Calculated properties

We ran r²SCAN+rVV10 on one N2 molecule in Al2SiO5 with an amorphous structure (at one cell's bottleneck, in a ring of 2 Al, 3 Si and 5 O atoms, centred 1.59 Å from the nearest atom of the undisturbed glass, closest contact N to Al 2.05 Å, at the transition state) (remark: a learned potential made the glass) and found that its harmonic wavenumber of the guest with the glass held still (highest mode) is 2340 cm-1, its harmonic wavenumber of the guest with the glass held still (2nd highest mode) is 450 cm-1, its harmonic wavenumber of the guest with the glass held still (3rd highest mode) is 390 cm-1, its harmonic wavenumber of the guest with the glass held still (4th highest mode) is 380 cm-1 and its harmonic wavenumber of the guest with the glass held still (5th highest mode) is 280 cm-1.
When subsurface interstitial C under the Ni/Si-terminated NiSi(111) surface (axes b < a < c, 1.3 C atoms/nm², most stable site up to 2.15 Å deep) is calculated with r²SCAN+rVV10 on rescaled rev-vdW-DF2 geometries (remark: the same calculation in rev-vdW-DF2 missed its lab check on pure metals; a host atom moved far off its site), the absorption energy (C taken from gaseous CH4 minus 2 H2, negative if exothermic) is 3.02 eV and the energy relative to C on the surface is 0.99 eV.
When one CO molecule in hydrogenated amorphous SiCN with 21 atomic percent hydrogen (simulated as Si46N32C26H28) (at one cell's bottleneck, centred 1.66 Å from the nearest atom of the undisturbed glass, closest contact C to H 1.96 Å) is calculated with r²SCAN+rVV10 (remark: not checked against measurements; the glass is a bond-switching model; for the intact gas, which may also react with the glass; the gas reacts beyond the saddle), the barrier to permeation (highest point of the easiest path through the glass, relative to the free gas) is 1.38 eV, the barrier to diffusion (highest point of the easiest path through the glass, relative to the lowest site) is 1.70 eV and the zero-point correction to the barrier to permeation is 0.06 eV.
When the aqueous cleavage of the Si-N bond of Si(NH2)2-NH in the ring Si(NH2)2NH(SiH2NH) (a cluster model of silicon nitride) by acid hydrolysis with H3O⁺ (3 further explicit waters, etchant at 1 mol/L, associative path) is calculated with LC-ωPBE-D3(BJ)/SMD//B3LYP-D4 (remark: this method missed its lab check; in ωB97M-V/SMD it lies below a neighboring minimum, so is no barrier from that side), the Gibbs energy of the second transition state relative to the separated reactants (H transfer, 25 °C) is -14.0 kJ/mol and the Gibbs energy of the third transition state relative to the separated reactants (2 H transfers, 25 °C) is -16.4 kJ/mol.